Computed values

HSE06 on r²SCAN geometries gives a Ga atom (bonded to 5 O at 1.82 to 2.08 Å) in InGaZnO4 in a low-density amorphous state at 4.75 g/cm³ (defect-free, quenched sample 4) (remark: such values missed their lab check; a learned potential made the glass) a ⁷¹Ga C_Q of -19.3 MHz.